Calculations on the initial uptake of bis(ethylcyclopentadienyl)ruthenium after the inhibitor trimethoxy(propyl)silane (100 Pa; a layer with a one-molecule gap in each cell wherever it stays) on unterminated Ru(0001) versus AlN(0001) bearing three NH2 and one NH3 per four top-layer Al atoms (one on each atom) (precursor pressure at the surface 10 Pa) with transition-state theory on rev-vdW-DF2//r2SCAN+rVV10 (no better than guessing on published processes) (remark: this method missed its lab check on sticking probabilities; first steps on ideal surfaces, not a film's selectivity; this approach missed its lab check on selectivity; uptake on AlN may be too low) yield an orders of magnitude by which uptake on Ru(0001) is faster than on AlN at 150 °C of 37.0, an orders of magnitude by which uptake on Ru(0001) is faster than on AlN at 250 °C of 30.8 and an orders of magnitude by which uptake on Ru(0001) is faster than on AlN at 350 °C of 26.5.